Formula & Space group & Functional & Spin splitting at the conduction edge in r2SCAN [meV] & Linear coefficient of the conduction edge's spin splitting in r2SCAN [eV Å] & Share of Rashba's pattern in the conduction edge's spins in r2SCAN [%] & Share of the conduction edge's spins on one axis in r2SCAN [%] & Overall share of the conduction edge's spins on one axis in r2SCAN [%] & Valley splitting of the valence edge in r2SCAN [meV] \\
\hline
Tl3TaSe2S2 & Fmm2 & r²SCAN with spin-orbit coupling & 65 & 0.49 & 96 & 68 & 68 & 0.000 \\